crystal  space group  system  theory  remark  result
initially bare Ir(111), after adsorbing 7.9 N per nm²  -  reaction NH3(g) → N(surface) + 3/2 H2(g), 0.76 nm² cell  r²SCAN+rVV10  this method missed its lab check  average reaction energy from zero to this coverage 1.10 eV
H⁻ + CH2FCH2⁺ (rearranged) ion-pair channel of gas-phase C2H5F under electron impact  -  parent molecule: fluoroethane  PBE0-D3(BJ)//ωB97X-D3(BJ)  not checked against measurements  thermochemical threshold at 0 K 11.34 eV
otherwise H-covered Si(110)  -  band of the antisymmetric deformation of SiH3 bonded to Si (2 modes per cell) at the reacting site before the step SiH3* → SiH* + H2(g) (at two bonded surface atoms (Si-SiH3 and Si-H)), 1.3 nm² cell  r²SCAN+rVV10  -  minimum harmonic wavenumber among the band's modes 935 cm⁻¹; ω_harm (highest mode of the band) 944 cm⁻¹
tetragonal (P42/nmc) Hf0.5Zr0.5O2 with Sc on 12.5% of the cation sites and compensating vacancies on 3.12% of the O sites  -  stress-free, one quasi-random Hf14Zr14Sc4O62 cell  DFT-LDA  the same calculation in r2SCAN+rVV10 missed its lab check  mean static relative permittivity at constant strain 35.8; smallest principal value of εr^S (static) 22.0; intermediate principal value of the clamped static dielectric tensor 40.2; highest principal component of the static clamped-strain permittivity 45.2
SiCl4 adsorbed on bare IrO2(110)  -  coverage 0.83 per nm², intact  r²SCAN+rVV10  the thin slab distorts; at best metastable, as a reacted form is lower in r2SCAN+rVV10  minimum Cl-Ir distance between adsorbate Cl and surface Ir 2.44 angstrom; largest change in Si-Cl bond length on adsorption 0.052 angstrom
In-Ga-Zn oxide (amorphous, 2:1:1 metal atomic ratio)  -  O atom (bonded to 2 Ga and 1 Zn; 2.34 Å from the defect) at an O vacancy (charge +2; the missing O was bonded to 2 In and 2 Zn; nearest metals Zn at 1.8 Å, Zn at 2.1 Å, In at 2.3 Å, In at 2.7 Å and Ga at 3.3 Å)  HSE06 on r²SCAN geometries  such values missed their lab check; a learned potential made the glass; includes a lasting rearrangement of the glass  oxygen-17 quadrupolar coupling C_Q 5.69 MHz
a-HfO2 (6.7 OH/nm²)  -  reaction [C2H5S]* + HfCl4 → Cl* + [C2H5S]HfCl3 at a full inhibitor layer of ethanethiol (bound by EtSH + OH* → C2H5S* + H2O; 3.3 per nm²), less one molecule per cell,, A = 1.19 nm², P = 10 Pa  transition-state theory on ωB97M-V//r²SCAN+rVV10  not checked against measurements; from a constrained structure, not a true saddle; in the adsorbed product the ligand only bridges to the surface; one patch of a glass that a learned potential made; the true top may be higher; with estimated vibrations  log10(k_rev/s⁻¹) at 250 °C 7.5
heavily Ti-doped In2O3 (Ia-3) with 3.12% substitution on the In sublattice (9.5×10²⁰ cm⁻³)  -  ordered array of neutral impurities, 6 nearest-neighbor O, pure host's r2SCAN lattice, local symmetry 2, spin-orbit coupling neglected  LAK on r²SCAN geometries  not checked against measurements; another form is close in energy, and other methods may prefer it  εF − εc for the undoped host with a jellium background at matched electron concentration 1.174 eV
SiO2(101) (α-cristobalite, single SiOH: 4.9 nm⁻²)  -  C atom (in C7H9Ru; bonded to 3 H and C) of the adsorbed product of the step O-H* + Ru(EtCp)(dmpd) → O-Ru(EtCp)* + Hdmpd (dmpd = 2,4-dimethylpentadienyl), coverage 0.61 × 10¹⁴ cm⁻²  HSE06 ΔSCF on r²SCAN+rVV10 geometries  its lab check passed, but had no case like this; the product may have lower forms  EB(C 1s) (adsorbate-free surface E_vac = 0, calibrated to one experimental line) 290.19 eV
cubic indium monophosphide  F-43m  P_In, charge +2, Td symmetry, atom: the defect's P, with 4 P as neighbours  r²SCAN  further local modes may be missing  Einstein wavenumber ν̃_E in the stiffest direction with the remaining atoms held fixed 320 cm⁻¹; middle principal Einstein frequency of the atom with the rest of the lattice held fixed 320 cm⁻¹; Einstein-oscillator wavenumber ν̃_E for one atom vibrating along its axis of smallest force constant in an otherwise rigid lattice 320 cm⁻¹
amorphous In-Ga oxide (In:Ga = 1:2)  -  In atom (neighbours O at 2.01, 2.09, 2.20, 2.23 and 2.26 Å; nearest metal Ga at 3.04 Å), defect-free, quenched sample 2  r²SCAN ΔSCF  not checked against measurements; a learned potential made the glass  In 3d chemical shift in binding energy, referenced to the average of all In sites in the defect-free film 0.36 eV
single Ru-for-Ti substitution 1.8 Å under the terminating Si plane of C54 TiSi2(111)  -  axes chosen so that a < b < c  rev-vdW-DF2  the clean surface is partly reconstructed  vertical position of Ru above the clean surface's outermost atoms -2.13 angstrom; Ru displacement from the ideal lattice site 0.37 angstrom; Ru–Si nearest-neighbour distance 2.43 angstrom; Bader charge on Ru -0.74 e; maximal displacement magnitude among host atoms 0.24 angstrom